SrMg$_{2}$In$_{6}$ (space group Immm), neutral Sr vacancy, pure-element reservoirs, 36-atom supercell
functional: DFT-LDA
remark: doubtful: it includes the strain energy of another functional's geometry
ΔE$_{f}$: 2.71 eV

CsCl-type LaIn, neutral La vacancy, supercell of 32 atoms, under indium-rich conditions
functional: HSE06 hybrid DFT
remark: doubtful: it includes the strain energy of another functional's geometry
ΔE$_{f}$: 0.92 eV

La$_{4}$Pt (space group I4/m), neutral interstitial C, pure-element reservoirs, 25-atom supercell
functional: MS0
remark: doubtful: it includes the strain energy of another functional's geometry
ΔE$_{f}$: -0.08 eV

HfTi$_{4}$C$_{5}$ (space group R-3m), neutral C vacancy (site 3 of 3), pure-element reservoirs, 40-atom supercell
functional: HSE06 hybrid DFT
remark: doubtful: it includes the strain energy of another functional's geometry
ΔE$_{f}$: 0.98 eV

Ge$_{2}$SeTe (space group R3m), neutral Te vacancy, pure-element reservoirs, 28-atom supercell
functional: HSE06 hybrid DFT
remark: doubtful: it includes the strain energy of another functional's geometry
ΔE$_{f}$: 2.56 eV

TiNb$_{5}$Mo$_{6}$ (space group Immm), neutral Mo vacancy (next to 6 Nb and 2 Ti), pure-element reservoirs, 24-atom supercell
functional: HSE06 hybrid DFT
remark: doubtful: it includes the strain energy of another functional's geometry
ΔE$_{f}$: 3.10 eV

Cs$_{2}$IrPdO$_{6}$ (space group P-3m1), neutral Cs interstitial, pure-element reservoirs, 30-atom supercell
functional: SevenNet-l3i5 (machine-learned potential)
remark: not the ground state
ΔE$_{f}$: -0.87 eV

B3NPAs (space group Cm), neutral B-on-As antisite, 24-atom cell, from the pure elements
functional: MACE-MPA-0 (machine-learned potential)
remark: doubtful: it relaxed to a cell whose proportions differ from the given one's by over 8%
ΔE$_{f}$: 0.54 eV